First-principles data

At the DFT (r2SCAN) level, Fe3Co3Ge2 (Pn-3m) shows a D_calc of 8.86 g/cm³, an energy relative to competing phases of 16 meV per atom, a cohesive energy (E_coh) of 4.65 eV atom⁻¹ and a DOS(E_F) of 0.30 per eV per atom.
At the DFT (r2SCAN) level, Mg2HfZrN4 (Imma) shows a D_calc of 6.84 g/cm³, an energy relative to competing phases of 17 meV per atom and a cohesive energy (E_coh) of 5.96 eV atom⁻¹.